First-principles data

When MoH2Cp adsorbed on Si-terminated tetragonal MoSi2(112) is calculated with rev-vdW-DF2 (remark: some starts fell apart, so it may be short-lived), the length of the longest Mo-H bond within the adsorbed species is 1.88 Å.